{"compound": "gaseous Mo(CO)5(PMe3)", "system": "name: pentacarbonyl(trimethylphosphine)molybdenum", "method": "ωB97X-D3(BJ)", "largest ∠C–Mo–P [degrees]": 178}
{"compound": "gaseous Mo(CO)4(PH3)", "system": "name: tetracarbonyl(phosphine)molybdenum", "method": "ωB97X-D3(BJ)", "largest ∠C–Mo–P [degrees]": 179}
{"compound": "gaseous Mo(CO)4(PMe3)", "system": "name: tetracarbonyl(trimethylphosphine)molybdenum", "method": "ωB97X-D3(BJ)", "largest ∠C–Mo–P [degrees]": 178}
{"compound": "gaseous Mo(CO)3(PF3)⁻", "system": "doublet, anion of: tricarbonyl(trifluorophosphine)molybdenum", "method": "ωB97X-D3(BJ)", "largest ∠C–Mo–P [degrees]": 95}
{"compound": "gaseous Mo(CO)3(PF3)⁺", "system": "doublet, cation of: tricarbonyl(trifluorophosphine)molybdenum", "method": "ωB97X-D3(BJ)", "largest ∠C–Mo–P [degrees]": 95}